HSE06 on r2SCAN geometries run on low-density a-InGaZnO4 (ρ = 5.24 g/cm³), In atom (bonded to 6 O at 2.06 to 2.49 Å), defect-free, melt-quenched sample 4 (remark: such values missed their lab check, which had only other elements; a learned potential made the glass) finished: ¹¹⁵In quadrupolar coupling constant C_Q = 232 MHz
GGA-PBEsol run on Ti at the Cu/SiO2 coincidence phase boundary, (111) plane of Cu against the O-terminated (0001) plane of α-quartz SiO2, 0.66 nm² of interface per solute atom, surface cell ratio 4:1, relative rotation 0°, residual SiO2 strain 2.8% / 2.8% (remark: not checked against measurements; an idealized interface, with no sites tried inside the SiO2) finished: segregation energy at the most stable site, relative to a substitutional site in bulk Cu (negative = favorable segregation) = -3.29 eV
HSE06-D3(BJ)//r2SCAN+rVV10 with a ωB97M-V cluster correction run on hydrogen-passivated Ge(100)-2×1 surface with one hydrogen atom on each dimer atom, etch step (*Ge)2(*GeH)GeF + HF(g) → (*Ge)2GeF2 + *GeH2 (HF breaking the Ge-Ge dimer bond), simulation cell of 1.28 nm² (remark: r2SCAN+rVV10 missed its lab check on barriers) finished: Ea (from the adsorbed state) = 1.55 eV, transition-state energy relative to the separated reactants = 1.12 eV, reverse barrier height = 1.77 eV
optB88-vdW//r2SCAN+rVV10 run on amorphous Si3N4 with 4.3×10¹⁴ cm⁻² NH2 and 4.3×10¹⁴ cm⁻² NH, reaction Ru(chd)(CO)3 → Ru(chd)(CO)2* + CO (Ru(chd)(CO)3 = tricarbonyl(1,3-cyclohexadiene)ruthenium) at a full inhibitor layer of acetylacetone (enol) (bound by Hacac + NH2* → C5H7O2* + NH3; 3.4 per nm²), less one molecule per cell,, A = 1.16 nm² per cell (remark: not checked against measurements; a lower path may exist; from a constrained structure, not a true saddle; its edge-sharing tetrahedra may be unusually reactive; one patch of a glass that a learned potential made; the slab has a lower form) finished: transition-state energy relative to the separated reactants = 1.32 eV, activation barrier relative to the adsorbed state = 2.30 eV, change in transition-state energy on inhibition, inhibited minus uninhibited, most favourable site on each surface = 0.68 eV
ωB97M-V/SMD//B3LYP-D4 with no outer waters run on [VO(OH)(H2O)4]²⁺ in aqueous solution, octahedral structure, 2S + 1 = 1 finished: partial charge on V from IAO population analysis = 1.52 e, average IAO charge per water ligand = 0.23 e, intrinsic atomic orbital (IAO) charge of the hydroxo ligand = -0.14 e, IAO charge on the oxo ligand = -0.28 e, highest IAO charge on any H atom = 0.460 e
harmonic transition-state theory on optB88-vdW//rev-vdW-DF2 run on the reaction AlHBr* → AlBr* + H* on Al-terminated Al3Ta(110) (remark: the same calculation in rev-vdW-DF2 missed its lab check on barriers) finished: log10(kf/s⁻¹) at 200 °C = 7.0, log10(kf/s⁻¹) at 300 °C = 8.1, log10(kf/s⁻¹) at 400 °C = 8.9
HSE06 hybrid DFT run on monoclinic (P21/c) ZrO2 with Al on 6.25% of the cation sites, Gd on 6.25% of the cation sites and compensating vacancies on 3.12% of the O sites, stress-free, one quasi-random Zr28Al2Gd2O62 cell finished: average low-frequency dielectric constant at constant strain = 19.1, smallest principal component of the clamped static dielectric tensor = 16.7, second-largest principal static permittivity at constant strain = 19.5, highest principal static k value at fixed strain = 21.1
r2SCAN meta-GGA run on a-In–Ga–Zn–O with cation ratio In:Ga:Zn = 4:2:3, O atom (neighbours Ga at 1.89 Å (which has 5 O), In at 2.15 Å (4 O), In at 2.22 Å (6 O); 3.09 Å from the defect) at an O vacancy (charge +1; the missing O was bonded to 1 In, 1 Ga and 1 Zn; nearest metals Ga at 1.7 Å, In at 2.0 Å, Zn at 2.3 Å, In at 3.2 Å and Zn at 3.4 Å) (remark: a learned potential made the glass; this form is never the stable one in HSE06) finished: local s spin magnetization inside the PAW sphere = 0.006 electrons, p spin population ρp inside the atom's PAW sphere = 0.087 electrons
rev-vdW-DF2 run on CH3CH2CH3 on Ir(211) finished: adsorption-induced change in zero-point energy = -0.05 eV, net QTAIM charge on the adsorbate = 0.08 e, adsorption-induced work function change at a coverage of one adsorbate per 1.09 nm² = -0.70 eV, highest harmonic vibrational frequency of the adsorbate = 3031 cm⁻¹
HISS run on monoclinic HfO2, Br on the O site (BrO), 3-fold Hf-coordinated O site, mean distance 2.08 Å, total magnetic moment 0 μB for q = +3 and 1 μB for q = +2 (remark: it has rearranged away from the named sites; a lower electronic state was found; one charge is never the lowest (negative U); the host also self-traps holes; such barriers missed their lab check, and real ones can be far lower) finished: ΔEb for hole capture, q = +2 (classical, from potential energy curves along the configuration coordinate) = 0.16 eV, Marcus barrier for valence-band hole capture by the +2 charge state = 0.15 eV
ωB97M-V//ωB97X-D3(BJ) run on the gas-phase dissociation C6H5F⁺ → C6H4F⁺ (SMILES Fc1[c]cccc1) + H, parent molecule: fluorobenzene (remark: not checked against measurements) finished: D(0 K) = 4.79 eV
r2SCAN+rVV10 run on native copper oxide modeled as Cu2O(100) with 5.6 bridging OH nm⁻², reaction O-H* + Hf(NO3)4 → O-Hf(NO3)3* + HNO3, A = 1.43 nm² per cell finished: atoms-in-molecules (AIM) charge of the reacting H atom at the transition state = 0.64 e, atoms-in-molecules (AIM) charge of the reacting Hf atom at the transition state = 2.69 e